DFT results

Compound, Case, Functional, Remark, Result
α-cristobalite SiO2(101) surface with 4.9 single silanol groups per nm², "Mn atom (in HMnO; bonded to O, and to 2 O of the surface) of the adsorbed product of the step O-Mn(EtCp)* + H2O → O-Mn(OH)* + EtCpH (earlier: Mn(EtCp)2 binds at O-H and loses EtCp as EtCpH), adsorption density 0.61 nm⁻²", HSE06 ΔSCF on r2SCAN+rVV10 geometries, "not checked against measurements; the product may have lower forms; less sure, as electrons probably drifted into a level that the hole pulls down; about the mean of a spin-split line; less sure for a transition metal in a compound", core-level Mn 2p3/2 binding-energy shift (relative to Mn bonded to 8 C in gaseous Mn(MeCp)(CO)3) 2.28 eV
interstitial C near the interface of nitrided SiO2 on the polar faces of 4H-SiC, "5.5 Å into the amorphous SiO2 from interface 1, the Si face, (0001), of 4H-SiC against nitrided SiO2, bonded to 1 O + 1 Si at charge +2, bonded to 1 O + 2 Si at charge -1", HISS, one site in one model; includes a wider rearrangement of the stack; the same calculation in HSE06 missed its lab check, effective correlation energy U_eff at charge state +1 -0.45 eV